With GGA-PBEsol, we obtain for a free-standing 2D crystal of ordered ZrS1.5Se0.5 a calculated Eg of 0.7 eV.
With PBE+D3(BJ), we obtain for PbSiN2 (P3m1) (biaxially strained by +0.5% in the (0001) plane) a strain perpendicular to the (0001) plane of -0.087 %.